DFT results

Formula & Functional & Remark & Distance to the nearest Al atom (at the easiest hop's saddle) [Å] & Height above the clean surface's outermost atom (at the easiest hop's saddle) [Å] & Magnitude of its Hirshfeld spin moment (at the easiest hop's saddle) [μB] \\
\hline
single aluminum adatom on aluminum (111) with tungsten on a quarter of the top-layer lattice sites & r2SCAN+rVV10 & the added element's arrangement is assumed & 2.74 & 2.13 & 0.00 \\